formula; system; theory; remark; intrinsic switching field from the maximum slope of the energy path, forward [MV/cm]; backward-switching intrinsic E_c, from the steepest gradient of the energy–polarization path [MV/cm]
anion-doped polar o-ZrO2 with 3.12% of the anion sites occupied by N and 1.56% of the O sites vacant as charge compensation; (111) film at 0% biaxial strain, Zr32O61N2 cell, uniform polarization reversal through the tetragonal structure; r2SCAN+rVV10; "this method missed its lab check; real films switch at far lower fields"; 9.2; 6.5